Calculated properties

Co1 Mn2 V1 (P4/mmm)
functional: r2SCAN meta-GGA
abs. cross section per particle volume (small sphere in water, 400–700 nm): 8.4 μm²/μm³
abs. cross section per particle volume (small sphere in water, 700–1350 nm): 5.5 μm²/μm³

bismuth zinc titanate (P4mm)
functional: r2SCAN shifted to the HSE06 gap + SOC
calculated E_onset − Eg: 0.72 eV
optical absorption edge at 10 μm⁻¹ (direct transitions only): 3.27 eV
absorption coefficient at 589 nm from direct transitions: 0.00 per μm
photovoltaic efficiency limit of a 0.5 μm film from direct optical transitions: 3.1 %

La1 Li1 Pb1 Se3 (P21/m)
functional: r2SCAN+rVV10 shifted to the HSE06 gap
n(0): 2.81
optical permittivity ε_opt: 7.91
refractive index n (λ = 589 nm): 3.15
double refraction at long wavelengths: 0.059
optical anisotropy Δn (589 nm): 0.099
optical absorption edge at 1 μm⁻¹ (direct transitions only): 2.58 eV

Fe2 O6 Sr3 (R-3c)
functional: r2SCAN+U
absolute value of the nuclear quadrupole coupling constant of oxygen: 1.67 MHz
highest ν_NQR(O): 0.455 MHz